Computed values

With r²SCAN, we obtain for Sn on Si's site next to interstitial N in diamond cubic Si (Fd-3m) (charge 0, Cs symmetry, local vibrational mode: the highest of 3) a wave number within the harmonic approximation of 913 cm-1, a harmonic mode frequency ω (64-site supercell, Brillouin zone sampled at one point) of 928 cm-1 and a localised-mode wavenumber in the harmonic approximation for ¹⁵N rather than ¹⁴N on the defect's N site of 889 cm-1.
Calculations on F on O's site next to interstitial F in α-quartz SiO2 (P3221) (charge 0, C1 symmetry, local vibrational mode: the highest of 2, mainly a stretch of Si-F, in a phonon gap) with HSE06 at r2SCAN's lattice (remark: its lab check passed, but had no case like this) yield a wave number within the harmonic approximation of 951 cm-1.
Calculations on the band of the rock of CH3 bonded to N (mixed with the antisymmetric N-C stretch of CH3 bonded to N; the 2nd highest in wavenumber of 3 such; 10 modes per cell) at the reacting site after the step N-H* + Hf(NMe2)4 → N-Hf(NMe2)3* + HNMe2 on β-Si₃N₄(0001) with NH₂ and NH coverages of 6.0 and 6.0 nm⁻² (1.5 nm² cell) with rev-vdW-DF2 (remark: such values missed their lab check in r2SCAN+rVV10; the product may have lower forms) yield an intensity-weighted ⟨ν̃_harm⟩ of 1089 cm-1.
With r²SCAN, we obtain for the carbon–hydrogen complex (C_O–Hᵢ) in monoclinic HfO₂ (charge -1, at a 4-fold site of O, C1 symmetry, local vibrational mode: the highest of 2, mainly a stretch of C-H) a wave number within the harmonic approximation of 2922 cm-1, a harmonic wavenumber with deuterium substituted for the hydrogen atom of the defect of 2150 cm-1 and a harmonic LVM frequency (defect carbon as ¹³C instead of ¹²C) of 2913 cm-1.